DFT results

At the PBEsol+U level, trigonal MgZnS2 (#156) (ε_[1-100] = +1%, uniaxial) shows a mean atomic volume of 20.7 Å³ per atom.